DFT results

BaY3Ru (space group P6_3/mmc), neutral Ba vacancy, 30-atom cell by r²SCAN → mean outward shift of the defect site's first shell of neighbours -0.046 Å, largest shift of a host atom 0.061 Å
HfSe5 (space group Cmcm) by r2SCAN+D3(BJ) → volume 26 Å³/atom
Mo2Re2S7Se (space group Pm), neutral Mo vacancy (next to 5 S and 1 Se), 24-atom cell, from the pure elements by rev-vdW-DF2 (remark: doubtful: it includes the strain energy of another functional's geometry) → formation energy 4.0 eV
Cr (space group Im-3m) by r2SCAN-L → density of states within about 0.4 eV of the Fermi level 0.781 states/eV per atom
Ga2TeS (space group P-3m1), freestanding sheet, 4 layers by GGA-PBEsol → computed smallest direct gap 0.669 eV
YFe2Ge2 (space group I4/mmm), (100) surface plane, 3.9 Å film by HISS → magnetic moment 1.0 μB/atom
Pd5Se2 (space group C2/c) by MACE-MPA-0 (machine-learned potential) → formation energy -0.2 eV/atom
Ta8Nb5 (space group P-1) by MACE-MPA-0 (machine-learned potential) → bulk modulus 183 GPa
Ni5CuGe2 (space group Pbam), Al-for-Ge substitution, 1 in 8 by HSE06 → density of states within about 0.4 eV of the Fermi level 0.275 states/eV per atom
SnGeBi2Se5 (space group Cm), (010) surface plane, 11.6 Å film by rSCAN → computed smallest direct gap 1.230 eV
α-Na2UO4, N-for-O substitution (5-fold site), 6.25% N by r²SCAN → net spin moment of the cell 1 μB, largest spin moment on one atom 0.429 μB
MgCd4Se5 (space group I-4), (100) surface plane, 9.6 Å film by BEEF-vdW (remark: doubtful: it includes the strain energy of another functional's geometry) → surface energy 0.6 J/m2
SrRhZnIn (space group R3m), (11-20) surface plane, 8.8 Å film by r²SCAN → mean distance to the nearest neighbour 2.710 Å, distance between the film's outermost nuclei 6.621 Å, shortest distance between two atoms 2.466 Å
AgNCO (space group P21/m), Se substituting for Ag, 1 in 8 by r2SCAN+rVV10 → net spin moment of the cell 1 μB, largest spin moment on one atom 0.332 μB
Li7TaO6 (space group R3), Al-for-Li substitution (site 1 of 3), 1 in 14 by r²SCAN (remark: doubtful: two programs disagree under PBEsol) → largest spin moment on one atom 1.233 μB
Sr2Mg5Si3 (space group P4mm), neutral interstitial H, 30-atom cell, from the pure elements by HSE06 (remark: doubtful: it includes the strain energy of another functional's geometry) → formation energy -0.2 eV
anti-CdI2-type Ti2O (space group P-3m1) by vdW-DF3-opt1 → density of states within about 0.4 eV of the Fermi level 0.420 states/eV per atom
alpha-WO3 (space group P4/ncc) by DD-r2SCANH → computed widest gap near the Fermi level 2.589 eV, computed gap between filled and empty levels 2.589 eV [measured: WO3 (P21/c): band gap = 2.76 eV]
Li2ReBr6 (space group P-31m) by HSE06 (remark: not the ground state) → largest spin moment on one atom 2.661 μB
RuPS (space group P2_1/c), (100) surface plane, 16.0 Å film by HSE06 → computed band gap 1.0 eV
PuSi (space group Pnma) by GGA-PBEsol → density of states within about 0.4 eV of the Fermi level 2.723 states/eV per atom, spin polarisation near the Fermi level 81.81 %, largest spin moment on one atom 4.932 μB
Pb4SnSe4Te (space group R-3m) by PET-MAD-S 1.6 (machine-learned potential) → bulk modulus 45 GPa
CsRbTe3 (space group Cmc21), (110) surface, 13.7 Å film by HSE06 → ionization potential 4.4 eV
hedyphane (Ca2Pb3As3O12Cl) by HISS → computed band gap 5.3 eV